| compound | space group | case | theory | remark | result |
|---|---|---|---|---|---|
| gaseous tetrakis(trifluorophosphine)platinum (Pt(PF3)4) | - | F atom (bonded to P; one of 12 alike), in the isolated-molecule limit | r2SCAN on r2SCAN+rVV10 geometries | - | Bader effective charge of fluorine in the ground state -0.80 e; atoms-in-molecules (AIM) charge on F with the core vacancy present and its charge counted -0.02 e |
| Si(001)-(2×1):H surface | - | band of the Ge-H stretch of GeH bonded to Ge and two Si (2 modes per cell) at the reacting site after the step H* + H* → H2(g) (with one atom from each of two neighbouring top atoms that aren't dimerised (GeH-H and GeH-H); each site atom also has an outer H), 2.4 nm² surface cell | rev-vdW-DF2 | the product may have lower forms | bond length averaged over the stretching bonds 1.553 Å |
| hexagonal Ti2AlC | P6_3/mmc | vacancy-mediated cobalt diffusion, substitutional on the Al site, paired with V_Al | PBEsol on r2SCAN geometries | the same calculation in r2SCAN missed its lab check; a lower path may be missing; diffusion in real samples may be far faster | Ea for diffusion, equilibrium cv, vs. bulk Al 3.60 eV |
| amorphous In-Zn-O with In:Zn = 1:1 | - | In atom (neighbours O at 2.12, 2.15, 2.19, 2.26 and 2.32 Å; nearest metal Zn at 3.04 Å; 2.18 Å from the defect) with the most spin in its sphere at an O vacancy (charge +1; the missing O was bonded to 2 In and 3 Zn; nearest metals Zn at 1.9 Å, In at 2.2 Å, Zn at 2.4 Å, Zn at 2.6 Å and In at 2.6 Å) | r²SCAN | not checked against measurements; a learned potential made the glass; it may ionize in a larger cell; this method's Ga and In couplings were 30 to 70% too small in two measured radicals; the isotropic part lacks core polarization; this form is never the stable one in HSE06 | isotropic part of the ¹¹⁵In hyperfine tensor 1737 MHz; principal value of A(¹¹⁵In) with the smallest magnitude 1679 MHz; ¹¹⁵In A-tensor principal value (middle by absolute value) 1682 MHz; ¹¹⁵In A-tensor principal value (largest by absolute value) 1849 MHz |
| bare Cu(111) | - | benzenethiol adsorbed, 0.88 nm² cell | transition-state theory on optB88-vdW//r2SCAN+rVV10 | not checked against measurements | Arrhenius parameter Ea of molecular desorption at 250 °C 0.87 eV; log10[k_des,mol (s⁻¹)] at 150 °C 6.7; log10[k_des,mol (s⁻¹)] at 250 °C 8.7; log10[k_des,mol (s⁻¹)] at 350 °C 10.1; log10[k_des,mol (s⁻¹)] at 450 °C 11.0 |
| amorphous In-Ga-Zn-O (In:Ga:Zn = 4:1:1) | - | In atom (bonded to 5 O; 2.68 Å from the defect) at interstitial H (charge +1; as a hydroxyl; nearest metals In at 2.7 Å, Ga at 2.7 Å, In at 2.7 Å, In at 2.8 Å and In at 2.9 Å) | LAK on r2SCAN geometries | such values missed their lab check, which had only other elements; a learned potential made the glass | ¹¹⁵In quadrupole coupling C_Q (eQV_zz/h) 190 MHz |
| amorphous In-Ga-Zn-O (In:Ga:Zn = 1:3:2) | - | O atom (neighbours Zn at 1.93 Å (which has 4 O), Zn at 2.05 Å (4 O), In at 2.07 Å (4 O), Zn at 2.39 Å (5 O); 2.74 Å from the defect) at interstitial H (charge 0; as H on metal; nearest metals In at 2.2 Å, Ga at 2.7 Å, Ga at 2.9 Å, Zn at 3.0 Å and Zn at 3.0 Å) | r²SCAN | a learned potential made the glass; this form is never the stable one in HSE06 | s contribution to the local spin moment in the PAW sphere 0.001 electrons; np↑ − np↓ within the atomic PAW sphere 0.065 electrons |
| freestanding (011)-oriented ZrO2 thin film 8 cation layers thick, cut from the ferroelectric orthorhombic Pca2_1 phase | - | polarization along c, HF adsorbed on both sides, 3 per side per 38 Å² surface cell | r2SCAN+rVV10 | not checked against measurements | mean bond length of F bound to 1 cation (at the polarization's positive face) 2.01 Å; mean Bader charge of F bound to 1 cation (at the polarization's positive face) -0.75 e; average bond length d_avg of F coordinated to 2 metal atoms at the surface with positive polarization charge 2.17 Å; mean Bader charge qB of μ_2-F at the surface on the positive side of the polarization -0.80 e; average bond length d_avg of O coordinated to 3 metal atoms at the surface with positive polarization charge 2.09 Å; mean Bader charge qB of μ_3-O at the surface on the positive side of the polarization -1.30 e |
| a-InGaZnO4 | - | Ga atom (bonded to 5 O; 3.89 Å from the defect) at an O vacancy holding one H (charge -1; as H on metal; the missing O was bonded to 1 In and 3 Zn; nearest metals In at 1.4 Å, Zn at 2.2 Å, Zn at 2.4 Å, Zn at 3.0 Å and In at 3.2 Å) | r²SCAN | such values missed their lab check; a learned potential made the glass; metals trap two of the electrons, and in HSE06 such forms are almost never as stable as charge +1; includes a lasting rearrangement of the glass | C_Q(⁷¹Ga) 9.7 MHz; quadrupole asymmetry parameter η 0.61 |
| polar o-ZrO2 with 12.5% of the cations replaced by Ce | - | (111) film, 0% biaxial strain, one Zr28Ce4O64 SQS | GGA-PBEsol | not checked against measurements | lattice parameter a 5.285 Å; b-axis length 5.106 Å; c lattice parameter 5.134 Å |
| surface decomposition of SiHCl* to SiCl* + H* on the Si termination of CoSi2(111) | - | - | harmonic transition-state theory on optB88-vdW//rev-vdW-DF2 | the same calculation in rev-vdW-DF2 missed its lab check on barriers | log10 kf(200 °C) in s⁻¹ 3.9; log10 kf(300 °C) in s⁻¹ 5.5; log10 kf(400 °C) in s⁻¹ 6.7; log10 of the backward rate constant in site⁻¹ s⁻¹ at 300 °C and unit coverages 6.0 |
| adsorbate-free Ru(0001) paired with hydroxylated monoclinic-phase ZrO2(-111) bearing 4.5 bridging OH per square nanometre | - | initial uptake of bis(ethylcyclopentadienyl)ruthenium after the inhibitor acetic acid (100 Pa; a layer with a one-molecule gap in each cell wherever it stays), at 10 Pa precursor | transition-state theory on optB88-vdW//r2SCAN+rVV10 (no better than guessing on published processes) | r2SCAN+rVV10 missed its lab check on sticking probabilities; first steps on ideal surfaces, not a film's selectivity; the limits are for a further step that takes 1 s or no time; this approach missed its lab check on selectivity; uptake on Ru(0001) is rough; uptake on ZrO2 may be too low | lower limit of log10 r_uptake(Ru(0001)) − log10 r_uptake(ZrO2) at 150 °C -9.2; maximum log10 ratio of uptake rates, Ru(0001) over ZrO2, at 150 °C (upper bound) 15.9 |
| baddeleyite-type HfO2 | - | copper substitutional on hafnium, spin state with total moment 1 μB for defect charge 0 and 2 μB for defect charge -1, metastable form of the defect at charge -1 | HISS | the same atoms are lower as another defect; the host also self-traps holes; such values missed their lab check | vertical transition energy for radiative hole capture, initial charge state -1 0.26 eV; Franck-Condon photoionization energy for hole release from charge 0 2.81 eV |
| single Si-on-Ni antisite defect 0.3 Å under the NiSi(111) surface with Ni/Si termination | - | lattice constants ordered b < a < c | rev-vdW-DF2 | this method missed its lab check on pure metals | energy to replace one nickel atom with silicon, using solid silicon and ferromagnetic solid nickel as reservoirs 1.21 eV; energy of the impurity at this site relative to the same kind of site 4.0 Å deep (negative means more stable here) -1.18 eV |
| neutral Zn atom interacting with a neutral Sr atom in vacuum | - | lowest state identified, atoms colliding head-on, vs. initial relative kinetic energy | scalar-relativistic PBE0 | not checked against measurements | r_min(E = 1 eV) 2.631 Å; r_min(E = 3 eV) 2.182 Å; r_min(E = 10 eV) 1.711 Å; r_min(E = 30 eV) 1.368 Å; r_min(E = 100 eV) 1.058 Å; r_min(E = 300 eV) 0.817 Å |
| gas-phase ion-pair formation e⁻ + Ta(O)H(OiPr)2 → Ta(O)H(OiPr)⁻ + OiPr⁺ (rearranged) + e⁻ | - | - | B2GP-PLYP-D3(BJ)//ωB97X-D3(BJ) | not checked against measurements | thermochemical threshold at 0 K 10.18 eV |
| gaseous BiPh | - | name: phenylbismuth | ωB97M-V//ωB97X-D3(BJ) | - | Bi 6p weight in the excess-electron MO of the relaxed anion 97 %; rms radius of the added electron's orbital at the anion equilibrium geometry 2.0 Å |
| the gas-phase dissociative ionization e⁻ + Ga(MeCp)Me → GaMe + MeCp⁺ + 2 e⁻ | - | - | PBE0-D3(BJ)//ωB97X-D3(BJ) | not checked against measurements; a ground state's spin is unsure | thermochemical threshold at 0 K 9.13 eV |
| C54 TiSi2 | Fddd | nickel substitutional on titanium | GGA-PBEsol | not checked against measurements | lowest principal value of the force dipole tensor (positive when it dilates the crystal) -7.0 eV; intermediate eigenvalue of the elastic dipole tensor (positive for lattice expansion) -4.1 eV; maximum eigenvalue of the elastic dipole tensor Pij (positive = expansive) -3.3 eV |
| an isolated pair of neutral F and Sb atoms | - | lowest electronic state found, classical scattering by the repulsive part of the potential, by centre-of-mass energy | scalar-relativistic LDA | not checked against measurements | σMT(E = 100 eV) 3.20 Å²; σMT(E = 300 eV) 1.93 Å²; σMT(E = 1000 eV) 0.952 Å²; σMT(E = 3000 eV) 0.443 Å² |
| Ga2O3 | C2/m | β-gallia-type structure, axes b < c < a, β = 104°, in shear on (100) along [00-1], other stresses relaxed | r²SCAN | - | true shear stress τ at γ = 1.4% 1.13 GPa; true shear stress τ at γ = 3.5% 2.95 GPa; true shear stress τ at γ = 7% 5.80 GPa; true shear stress τ at γ = 10.5% 8.65 GPa; true shear stress τ at γ = 14% 11.5 GPa; true shear stress τ at γ = 17.5% 13.8 GPa |
| RuAl | Pm-3m | free-standing 0.78 nm thick (111) film, 9 atomic layers, both faces Al-terminated, with 6.5 F atoms/nm² adsorbed in an ordered layer on the top face, 300 K, current along [10-1] | r²SCAN | not checked against measurements | ballistic conductance per unit width G/W 5.62 G₀/nm; ballistic conductance normalised to cross-sectional area 0.562 ×10¹⁵ S/m²; Sharvin conductance per unit area relative to the bulk value 0.413; fraction of bulk conductivity at the same constant scattering time 0.233; G_bal/G_bal,clean along the same crystal direction 1.13 |
| Mn atom loss on electron ionization of gas-phase Mn(OAc) (giving rearranged OAc⁺ + 2e⁻) | - | - | B2GP-PLYP-D3(BJ)//ωB97X-D3(BJ) | not checked against measurements | thermochemical threshold at 0 K 11.25 eV |
| Al0.67Sc0.33N (wurtzite), La content 8.33% of cation sites | - | (0001) film, 0% biaxial strain, one Al28Sc16La4N48 SQS | r²SCAN | not checked against measurements | open-circuit LA velocity along c, vL^D 8.16 km/s |